Calculated properties

Crystal  System  Theory  Remark  ΔE<sub>B</sub>(Ga 2p) relative to the same atom in the defect-free system [eV]
SiO<sub>2</sub>/GaN stack with interfaces on the polar GaN faces  Ga atom (bonded to 3 N at 1.87 to 1.89 Å; 3.1 Å from the defect's centre; 1.1 Å into the GaN from the interface at the Ga face (0001) of GaN) at an O vacancy with added F (charge +1; 1.0 Å into the amorphous SiO2 from the interface at the Ga face (0001) of GaN) in a stack  r2SCAN ΔSCF on HSE06 geometries  atoms' shifts narrowly missed their lab check; one small model of the interface  0.72